PBE0-D3(BJ)//ωB97X-D3(BJ) predicts that gaseous Rh(EtCp)(C2H4) (name: (ethylcyclopentadienyl)(ethylene)rhodium) has a ΔE(singlet → triplet) excluding zero-point energy of 0.36 eV.

r2SCAN-D4//ωB97X-D3(BJ) gives gaseous FeCp(CO)2⁻ (singlet, anion of: dicarbonyl(cyclopentadienyl)iron) (remark: the triplet is spin-contaminated, so the true gap may differ much) a ΔE(singlet → triplet) excluding zero-point energy of 0.90 eV.